{"compound": "vacancy-compensated HfO₂:Sr (space group Pca21, 6.25 at.% Sr on a cation basis, 3.12% of O sites empty, dopants filling neighboring cation planes ⊥ c in turn)", "system": "fully relaxed Hf₃₀Sr₂O₆₂ supercell", "method": "r2SCAN+rVV10", "remark": "not checked against measurements", "cell parameter a [Å]": 5.242, "b [Å]": 5.036, "lattice constant c [Å]": 5.094}
{"compound": "bare Co(0001)", "system": "C atom (bonded to O and 2 C, and to Co of the surface; one of 2 alike) of intact adsorbed acetylacetone (enol), coverage 1.19 per nm²", "method": "r2SCAN on r2SCAN+rVV10 geometries", "Bader charge on C in the ground state [e]": 0.46, "q_Bader(C) with the core hole (hole charge included) [e]": -0.58, "extra electrons in the adsorbate's Bader volumes with the core hole relative to the ground state (overestimate of charge transfer)": 0.98, "range (max − min) of C 1s shifts over like atoms in the initial-state approximation [eV]": 0.11}
{"compound": "elementary step CH₃CH₂CH₂C* + * → CH₃CH₂CHC* + H* on RuAl(100) with Al termination", "method": "r2SCAN+rVV10//rev-vdW-DF2", "remark": "not checked against measurements", "reaction energy with each species adsorbed separately [eV]": 0.14}
{"compound": "rhombohedral perovskite LaAlO₃", "system": "aluminum vacancy defect, charge -3, atom: O with 1 Al at 1.81 Å and 4 La at 2.39 to 2.73 Å, 2.1 Å from the defect", "method": "PBEsol ΔSCF on r2SCAN geometries", "remark": "such values missed their lab check", "O 1s XPS chemical shift relative to the defect-free host [eV]": -1.13}
{"compound": "isolated neutral Mg–Si diatomic system", "system": "lowest-energy electronic state found", "method": "scalar-relativistic r2SCAN", "excitation energy from the lowest to the next electron configuration found at 0.125 Å [eV]": 0.97, "excitation energy from the lowest to the next electron configuration found at 0.15 Å [eV]": 0.13, "excitation energy from the lowest to the next electron configuration found at 0.2 Å [eV]": 0.52, "excitation energy from the lowest to the next electron configuration found at 0.25 Å [eV]": 0.66, "excitation energy from the lowest to the next electron configuration found at 0.3 Å [eV]": 0.86, "excitation energy from the lowest to the next electron configuration found at 0.35 Å [eV]": 0.97}
{"compound": "clean Mo(110) surface", "system": "reaction Mo(MeCp)(CO)2(NO) → O* + C8H7MoNO2* (Mo(MeCp)(CO)2(NO) = dicarbonyl(methylcyclopentadienyl)(nitrosyl)molybdenum) at a full inhibitor layer of acetic acid (bound by AcOH → C2H3O* + O* + ½ H2; 3.9 per nm²), less one molecule per cell,, slab cell with a surface area of 1.54 nm²", "method": "rev-vdW-DF2//r2SCAN+rVV10", "remark": "not checked against measurements", "reaction energy with the products still adsorbed, referenced to the separated reactants [eV]": -5.50}
{"compound": "N_O defect in a-In-Ga-O (In/Ga = 3/1)", "system": "oxygen position formerly bound to one gallium (1.82 Å) and two indium atoms (2.23, 2.24 Å)", "method": "HSE06 (relaxed in HSE06)", "remark": "a learned potential made the glass; not checked against measurements, and a related check on crystals missed; one site in one model", "effective correlation energy U [eV]": -0.14}
{"compound": "Al_Ir at the Σ3 (112)[11̄0] STGB in CsCl-type IrAl", "system": "one antisite per 0.88 nm² of boundary area", "method": "r²SCAN", "remark": "not checked against measurements", "E_seg(free surface) − E_seg(interface) per antisite atom in the Rice-Wang model, with E_seg negative if bound and the most stable site on either fracture surface [eV]": -2.22, "change in the ideal work of separation per unit area, antisite at its energetically preferred site on either fracture surface [J/m²]": -0.41, "free-surface segregation energy in IrAl, antisite at its most stable site on either fracture surface, referenced to a bulk substitutional site (negative if bound) [eV]": -3.35}
{"compound": "adlayer of Cp on Si-terminated PtSi(011) (axes b < a < c)", "system": "lateral cell area: 1.58 nm²", "method": "RPBE//rev-vdW-DF2", "remark": "not checked against measurements", "mean energy of formation per adsorbate from CH₄(g) and H₂(g) at 5.1 per nm² [eV]": 6.76}
{"compound": "amorphous MoO₃ with an OH density of 4.1 nm⁻², as a model of native Mo oxide", "system": "tricarbonyl(1,3-cyclohexadiene)ruthenium adsorbed, 1.46 nm² slab cell, gas phase at 10 Pa", "method": "transition-state theory on HSE06-D3(BJ)//r2SCAN+rVV10", "remark": "not checked against measurements; an electron probably moves on adsorption; one patch of a glass that a learned potential made", "log10(θ) at adsorption-desorption equilibrium for the intact molecule, 250 °C, reactions ignored": -6.5}
{"compound": "amorphous 1:1:2 indium-gallium-zinc oxide", "system": "O atom (of a hydroxyl; neighbours Ga at 1.97 Å (which has 5 O), Zn at 2.10 Å (4 O), Zn at 2.21 Å (4 O); H at 0.971 Å; 0.97 Å from the defect) at interstitial H (charge +1; as a hydroxyl; nearest metals Ga at 2.3 Å, Zn at 2.4 Å, Zn at 2.5 Å, Zn at 2.6 Å and In at 3.1 Å), 1 eV smearing, energy calibration from the experimental ZnO peak position", "method": "r2SCAN with a full core hole", "remark": "not checked against measurements; a learned potential made the glass", "peak absorption cross section at the oxygen K edge (1st peak out of 3) [Mb]": 1.55, "O K-edge XAS intensity at the top of peak 2 of 3 (as a cross section) [Mb]": 0.82, "σ_peak (O K-edge XAS, peak 3 of 3) [Mb]": 0.76}
{"compound": "a 6-atom Pt cluster on TiN(111), with a full layer of O in the places of the next N", "system": "lowest form found, unreacted with the surface", "method": "r2SCAN+rVV10", "remark": "this method missed its lab check; a larger cell may hold a lower, longer shape; rests on an intact structure that is metastable against reacting with the surface; an idealized termination", "cluster binding energy per atom vs. separated adatoms on the surface (positive = bound) [eV]": 2.12, "reaction energy for cluster(N) → cluster(N−1) + isolated adatom, all adsorbed [eV]": 3.05, "energy per atom above the bulk-metal reference [eV]": 2.19, "mean adsorption energy per atom relative to free atoms (positive = exothermic) [eV]": 3.92, "E_4 + E_2 − E_N (adsorbed clusters, N the total number of atoms) [eV]": 3.57, "E_3 + E_3 − E_N (adsorbed clusters, N the total number of atoms) [eV]": 3.21}
{"compound": "SO₂Cl₂ on clean Cu(111)", "system": "coverage 1.14 per nm², reacted: split into SO2 (on Cu) and 2 × Cl (on Cu), 2 S-Cl bonds opened", "method": "rev-vdW-DF2", "remark": "the same calculation in r2SCAN+rVV10 missed its lab check", "reactive adsorption energy from the gas (negative if exothermic) [eV]": -3.90}
{"compound": "α-GaN", "system": "iridium interstitial, total magnetic moment 0 μB for q = +3 and 1 μB for q = +2, metastable configuration at q = +2", "method": "HSE06", "remark": "one charge is never the lowest (negative U); such energies were too low in their lab check", "E_em for electron capture at q = +3 (vertical, if radiative) [eV]": 0.52, "vertical photoionisation energy for electron release from charge state +2 [eV]": 2.64, "vertical luminescence energy for valence-band hole capture, initial defect charge +2 [eV]": 0.57, "vertical photoionization energy for hole emission from charge state +3 [eV]": 2.69}
{"compound": "the gas-phase ion-pair formation e⁻ + InMe3(NCMe) → InMe3⁻ + MeCN⁺ + e⁻", "system": "NCMe: acetonitrile", "method": "ωB97M-V//ωB97X-D3(BJ)", "remark": "not checked against measurements", "thermochemical onset at 0 K [eV]": 12.11}
{"compound": "C₂H₆ on the siloxane-terminated α-quartz SiO₂(0001) surface", "system": "non-dissociative adsorption, θ = 0.70 nm⁻²", "method": "rev-vdW-DF2//r2SCAN+rVV10", "remark": "not checked against measurements", "E_ad (negative values indicate attraction to the surface) [eV]": -0.17}
{"compound": "beta-Ga2O3", "space_group": "C2/m", "system": "interstitial C, net spin 0 μB at charge +4 and 1 μB at charge +3", "method": "r²SCAN", "remark": "one charge is never the lowest (negative U); from an extrapolated curve; such barriers missed their lab check, and real ones can be far lower", "E_b,n (classical, CC diagram, q = +4 before capture) [eV]": 0.05, "Marcus barrier height for electron trapping at the defect with charge +4 [eV]": 0.06}
{"compound": "amorphous 1:2:1 indium-gallium-zinc oxide", "system": "O atom (of a hydroxyl; neighbours Zn at 1.99 Å (which has 4 O), Zn at 2.03 Å (4 O), Zn at 2.09 Å (4 O); H at 0.967 Å; 0.97 Å from the defect) at interstitial H (charge +1; as a hydroxyl; nearest metals Zn at 2.5 Å, Zn at 2.5 Å, Zn at 2.5 Å, Ga at 3.2 Å and Ga at 3.2 Å), 1 eV smearing, energy calibration from the experimental ZnO peak position", "method": "r2SCAN with half a core hole", "remark": "such values missed their lab check; a learned potential made the glass", "O K-edge onset energy (σ = 0.25 Mb) [eV]": 534.48, "spectral centroid E_c of the oxygen K-edge absorption in the range 528 to 548 eV [eV]": 540.29, "position of the 1st of 2 absorption peaks at the O K edge [eV]": 537.3, "energy of the 2nd of 2 peaks in the O K-edge XANES [eV]": 544.3}
{"compound": "initially clean Si(100)-p(2×2) with buckled dimers after adsorption of 5.1 HBr molecules per nm²", "system": "removal of one surface atom as SiBr2(g), A = 1.18 nm² per surface cell", "method": "r2SCAN+rVV10", "remark": "not checked against measurements; a rebuilt layer, which a real surface needn't reach; an upper bound", "minimum removal energy over the sites sampled, any ligands coming from the surface [eV]": 3.61}
{"compound": "Si(001)/SiO₂ system", "system": "Si dangling bond (backed by three Si, a model of the Pb1 centre) with added O near the interface, in the silicon, 0.7 Å away from interface 2", "method": "HSE06", "remark": "one site in one model; a lower structure may be missing; the passivant also bonds to other atoms; the defect moves or rebonds away from this site; a nearby site is lower; this method missed its lab check", "thermodynamic charge-state transition energy (+1/0) from the top of the silicon valence band [eV]": 0.33}
{"compound": "C–Si bond cleavage in chemisorbed SiC, leaving C and Si adatoms on Rh(211)", "method": "rev-vdW-DF2", "remark": "this method missed its lab check", "energy barrier for the surface reaction from the adsorbed initial state [eV]": 0.44}
{"compound": "polar orthorhombic (Pca21) HfO₂ with Si on 3.12% of the cation sites", "system": "0 GPa, Hf₃₁SiO₆₄ quasirandom supercell, single configuration, single domain, 1-axis on the long axis, 3-axis on the polarization vector as defined from cubic fluorite", "method": "LDA", "remark": "not checked against measurements", "C44 [GPa]": 91, "C55 [GPa]": 89, "C66 [GPa]": 131}
{"compound": "anatase cell of 16 TiO₂ units with 1 Y and 1 Ta occupying Ti positions", "system": "stress-free P1 structure, lowest-energy arrangement identified, parent anatase axes, a ≤ b", "method": "LDA", "remark": "not checked against measurements; includes local shifts around the defects", "average polar shift of Ti in the a direction [Å]": 0.000, "mean polar displacement Δ_Ti along b [Å]": 0.014, "average Ti polar off-centering along c [Å]": 0.002}
{"compound": "wurtzite BeO", "space_group": "P6₃mc", "system": "zirconium atom occupying a beryllium lattice site", "method": "DD-RSH-CAM", "nearest-neighbour Zr–O distance, charge state -1 [Å]": 2.02, "Zr off-site displacement, q = -1 [Å]": 0.52, "nearest-neighbour Zr–O distance, charge state -2 [Å]": 2.05, "Zr off-site displacement, q = -2 [Å]": 0.54, "nearest-neighbour Zr–O distance, charge state -4 [Å]": 2.01, "Zr off-site displacement, q = -4 [Å]": 0.38}